DFT results

r²SCAN+rVV10 gives a freestanding HfO2 membrane with (011) faces and 8 cation layers, derived from the polar oIII polymorph (Pca2_1) (polar axis ∥ c, surface O-to-Cl exchange (2 Cl per O) at a coverage of 1 exchanged O per 37 Å² on each face) (remark: not checked against measurements) a ΔE_bulk of the parent phase relative to the m-phase (P21/c) of 44.8 meV per cation.
PBEsol on r²SCAN+rVV10 geometries predicts that a freestanding ZrO2 membrane with (010) faces and 2 cation layers, derived from the polar oIII polymorph (Pca2_1) (c as the polar axis, lateral cell dimensions optimized, areas of the unrelaxed slab, no adsorbates) (remark: not checked against measurements) has a ΔE_bulk of the parent phase relative to the m-phase (P21/c) of 52.3 meV per cation.
HSE06 on r²SCAN+rVV10 geometries gives an unsupported (112) nanosheet comprising 8 cationic layers of t-Hf0.5Zr0.5O2 (P42/nmc) (Miller indices referred to a 3.6 × 3.6 × 5.2 Å cell, alternating Hf and Zr planes, 1 HF adsorbed per 37 Å² cell on each surface) (remark: not checked against measurements) a ΔE_bulk of the parent phase relative to the m-phase (P21/c) of 124.8 meV per cation.